Within ωB97M-V/SMD//B3LYP-D4 with no outer waters, [WO2(C6H5O)(OH)2]⁻ in aqueous solution (trigonal bipyramidal, singlet, ligand bound by 1 phenolic O; ligand, in any protonation state: phenolate) is found to have a HOMO energy of -8.458 eV, a LUMO energy (may be a diffuse state) of 0.635 eV, a continuum solvation energy of -262.4 kJ/mol and a dipole moment (about the center of mass) of 8.78 D.